intermetallic CeY₂Fe₉ (R3̄m), (011̄2) face / r²SCAN / surface energy σ 1.64 J m-2
Mn3NiC (Pm-3m) / r²SCAN / V/N 11.8 Å^3/atom
cobalt molybdenum nitride (CoMoN₂) (P6₃/mmc) / r²SCAN / ρ 7.96 g/cm³ / ΔE vs. competing phases -24 meV atom⁻¹ / cohesive energy per atom 5.34 eV/atom
calcium thallium indium antimonide (CaTlInSb₂) (R3̄m), (0001) face / r2SCAN+rVV10 / surface energy σ 0.37 J m-2
Al₃P₃N₈ (P4₃32) / HSE / theoretical direct band gap 4.62 eV / ρ 4.01 g/cm³ / ΔE vs. competing phases 95 meV atom⁻¹
gallium zirconium oxide (Ga₂ZrO₃) (P2₁/c) / r²SCAN / V/N 14.7 Å^3/atom
MgSn₃As₂Br₂ (P3̄m1) / r2SCAN+rVV10 / magnetization M 0.00 μB/atom
nickel indium nitride (Ni₃InN) (Pm3̄m), (211) face, no spin / r²SCAN / surface energy σ 1.51 J m-2